Calculated properties

crystal; symmetry; functional; remark; formation energy [eV atom⁻¹]
hexagonal ordered Hf0.5Ti0.5Ni3; P-6m2; PET-OMat-S (machine-learned potential); -; -0.48
AuGa7; Fm-3m; DFT-r2SCAN; -; 0.10
tetragonal ordered PbS0.25Se0.5Te0.25; P4mm; DFT-PBEsol; -; -0.47
orthorhombic Sc2NiP; Amm2; DFT-r2SCAN; -; -1.11
rhombohedral ordered HfGa0.5Al1.5; R-3m; DFT-HSE06; -; -0.50
orthorhombic ordered Ge0.1Si0.9; Imm2; DFT-PBEsol; -; 0.00
PbHg2Zn2Se5; I-4m2; DFT-r2SCAN; -; -0.49
trigonal CaAl2C2; P-3m1; DFT-HSE06; doubtful: it includes the strain energy of another functional's geometry; -0.30
cubic BaSrZnAg; F-43m; MS2; -; -0.11
RbBiSTe; R3m; MACE-MPA-0 (machine-learned potential); -; -0.70
monoclinic Sr2YScAg2Se6; Cm; AM05; doubtful: it includes the strain energy of another functional's geometry; -1.52
rhombohedral La2PtAu; R3m; WC; -; -0.81
tetragonal MoPt; P4/mmm; DFT-PBEsol; -; -0.30
CaBa2Br6; R-3m; rVV10; -; -2.36
tetragonal YRh2PtB; P4/mmm; PET-OMat-S (machine-learned potential); -; -0.84
hexagonal KCuTe; P6_3/mmc; rev-vdW-DF2; -; -0.61
tetragonal MgZrIn6; P4/mmm; PET-MAD-S 1.6 (machine-learned potential); -; -0.18
Pt3In; P63/mmc; r²SCAN+SOC; -; -0.34
cubic PdInSn; F-43m; DFT-r2SCAN; -; -0.44
tetragonal ordered Ta4Al0.5Ga0.5Ge; P422; DFT-PBEsol; -; -0.30
half-Heusler TiIrAs; -; DFT-r2SCAN; -; -0.97
hexagonal Ru5Ni; P-6m2; DFT-r2SCAN; -; 0.06
W4PdSi5; P4/mmm; DFT-HSE06; -; 0.08
K2AgAuH6; I4/mmm; DFT-HSE06; -; -0.12